Simulation summary

- Ca2MgMn2O8·2H2O (P-1): r2SCAN+U shifted to the HSE06 gap refractive index at 589 nm (at 40° from a) 1.93, refractive index at 589 nm (at 50° from a) 1.96, refractive index at 589 nm (at 35° from b) 2.07
- Ca3UO6 (R-3): r2SCAN shifted to the HSE06 gap refractive index at 589 nm (across c) 1.92, refractive index at 589 nm (along c) 1.90
- La2GaAlO6 (C2/m): r2SCAN shifted to the HSE06 gap refractive index at 589 nm (perpendicular to the bc plane) 2.06, refractive index at 589 nm (along b) 2.07, refractive index at 589 nm (along c) 2.10
- NaZnHSe (R-3m): r2SCAN shifted to the HSE06 gap refractive index at 589 nm (across c) 2.29, refractive index at 589 nm (along c) 2.10
- IrAt3 (C2/m): r2SCAN+rVV10 shifted to the HSE06 gap refractive index at 589 nm (at 36° from c) 3.61, refractive index at 589 nm (along b) 3.82, refractive index at 589 nm (at 18° from a) 3.99
- Gd3NbO4S3 (Pna2_1): r2SCAN shifted to the HSE06 gap refractive index at 589 nm (along a) 2.57, refractive index at 589 nm (along b) 2.53, refractive index at 589 nm (along c) 2.58
- BaCe2O4 (Pnma): r2SCAN+U shifted to the HSE06 gap refractive index at 589 nm (along a) 2.10, refractive index at 589 nm (along b) 2.08, refractive index at 589 nm (along c) 2.11
- Cs2Pr2PaSe6 (C2/m): r2SCAN+rVV10 shifted to the HSE06 gap refractive index at 589 nm (perpendicular to the ab plane) 2.15, refractive index at 589 nm (along a) 2.52, refractive index at 589 nm (along b) 2.52
- SmBi2O4Br (P4/mmm): r2SCAN shifted to the HSE06 gap refractive index at 589 nm (across c) 2.42, refractive index at 589 nm (along c) 2.29
- CrF5 (Pnma): r2SCAN+U+rVV10 shifted to the HSE06 gap refractive index at 589 nm (along a) 1.72, refractive index at 589 nm (along b) 1.89, refractive index at 589 nm (along c) 1.71
- BaCoCl4 (I4_1/amd): r2SCAN+U+rVV10 shifted to the HSE06 gap refractive index at 589 nm (across c) 1.67, refractive index at 589 nm (along c) 1.71
- Sr2(C2HO4)2(C2O4)·2H2O (P21/c): r2SCAN+rVV10 shifted to the HSE06 gap refractive index at 589 nm (nearly perpendicular to the ab plane) 1.56, refractive index at 589 nm (at 9° from a) 1.62, refractive index at 589 nm (along b) 1.66
- Li4TbHo3Te8 (R-3m): r2SCAN+rVV10 shifted to the HSE06 gap refractive index at 589 nm (across c) 3.25, refractive index at 589 nm (along c) 2.98
- TlAlMo2O8 (P-3m1): r2SCAN shifted to the HSE06 gap refractive index at 589 nm (across c) 1.97, refractive index at 589 nm (along c) 2.01
- BaCuNiF7 (C2): r2SCAN+U shifted to the HSE06 gap refractive index at 589 nm (along b) 1.80, refractive index at 589 nm (perpendicular to the bc plane) 1.95, refractive index at 589 nm (along c) 2.29
- RbSb(CO3)2 (C2/c): r2SCAN shifted to the HSE06 gap refractive index at 589 nm (at 19° from c) 1.65, refractive index at 589 nm (along b) 1.71, refractive index at 589 nm (at 44° from a) 1.76
- C7H5Br2NS (P2_1/c): r2SCAN+rVV10 shifted to the HSE06 gap refractive index at 589 nm (along b) 1.81, refractive index at 589 nm (at 20° from c) 1.90, refractive index at 589 nm (at 29° from a) 2.17
- CaIBr (P2_1/m): r2SCAN+rVV10 shifted to the HSE06 gap refractive index at 589 nm (nearly perpendicular to the ab plane) 1.87, refractive index at 589 nm (at 8° from a) 1.89, refractive index at 589 nm (along b) 1.89
- K3YBi2Te6 (C2/m): r2SCAN+rVV10 shifted to the HSE06 gap refractive index at 589 nm (perpendicular to the ab plane) 3.17, refractive index at 589 nm (along a) 3.99, refractive index at 589 nm (along b) 4.00
- C9H14CdN3NaO10 (P-1): r2SCAN+rVV10 shifted to the HSE06 gap refractive index at 589 nm (at 34° from a) 1.58, refractive index at 589 nm (at 46° from c) 1.66, refractive index at 589 nm (at 45° from c) 1.72
- C10H7Br5O (P-1): r2SCAN+rVV10 shifted to the HSE06 gap refractive index at 589 nm (nearly perpendicular to the ab plane) 1.70, refractive index at 589 nm (at 15° from a) 1.96, refractive index at 589 nm (at 11° from b) 2.04
- RbPb2PuCl8 (Pmmm): r2SCAN+rVV10 shifted to the HSE06 gap refractive index at 589 nm (along a) 1.84, refractive index at 589 nm (along b) 1.86, refractive index at 589 nm (along c) 1.86
- KBeP3O9 (P212121): r2SCAN shifted to the HSE06 gap refractive index at 589 nm (along a) 1.52, refractive index at 589 nm (along b) 1.52, refractive index at 589 nm (along c) 1.53
- Cs3NaOs2O8 (P-3m1): r2SCAN shifted to the HSE06 gap refractive index at 589 nm (across c) 1.91, refractive index at 589 nm (along c) 1.96